## B2 TiAu (Pm-3m, #221), under an applied pressure of 2.5 GPa
LDA results
calculated band gap: 0.00 eV